First-principles data

At the detailed balance with unit sticking on RPBE//rev-vdW-DF2 level, the SiFI3–MoSi2(110) adsorption system (tetragonal substrate, molybdenum/silicon surface termination) (remark: the same calculation in rev-vdW-DF2 missed its lab check on binding energies) shows a log₁₀ of the desorption rate coefficient in s⁻¹ at 200 °C of 2.6, a log₁₀ of the desorption rate coefficient in s⁻¹ at 300 °C of 5.1 and a log₁₀ of the desorption rate coefficient in s⁻¹ at 400 °C of 6.9.
According to detailed balance with unit sticking on RPBE//rev-vdW-DF2, adsorbed SiF2 on Mo(321) (remark: the same calculation in rev-vdW-DF2 missed its lab check on binding energies) has a log₁₀ of the desorption rate coefficient in s⁻¹ at 200 °C of -7.7, a log₁₀ of the desorption rate coefficient in s⁻¹ at 300 °C of -3.4 and a log₁₀ of the desorption rate coefficient in s⁻¹ at 400 °C of -0.5.
At the detailed balance with unit sticking on r2SCAN+rVV10//rev-vdW-DF2 level, adsorbed CH3C(O)NCH2 on Ru(0001) (remark: the same calculation in rev-vdW-DF2 missed its lab check on binding energies) shows a log₁₀ of the desorption rate coefficient in s⁻¹ at 200 °C of -15.0, a log₁₀ of the desorption rate coefficient in s⁻¹ at 300 °C of -9.1 and a log₁₀ of the desorption rate coefficient in s⁻¹ at 400 °C of -4.9.
According to detailed balance with unit sticking on rev-vdW-DF2, SiH3Cl on a NiSi(010) surface terminated by both Ni and Si atoms (indexed with b < a < c) (remark: this method missed its lab check on binding energies; some starts fell apart, so it may be short-lived) has a log₁₀ of the desorption rate coefficient in s⁻¹ at 200 °C of 6.7, a log₁₀ of the desorption rate coefficient in s⁻¹ at 300 °C of 8.4 and a log₁₀ of the desorption rate coefficient in s⁻¹ at 400 °C of 9.6.
According to detailed balance with unit sticking on optB88-vdW//rev-vdW-DF2, CO on Si-terminated C54-TiSi2(111) (remark: the same calculation in rev-vdW-DF2 missed its lab check on binding energies) has a log₁₀ of the desorption rate coefficient in s⁻¹ at 200 °C of 2.8, a log₁₀ of the desorption rate coefficient in s⁻¹ at 300 °C of 5.0 and a log₁₀ of the desorption rate coefficient in s⁻¹ at 400 °C of 6.6.